Q: What does r2SCAN+rVV10 give for BiYLaAs [R3m]?
A: The highest NQR line (As) is 4.08 MHz.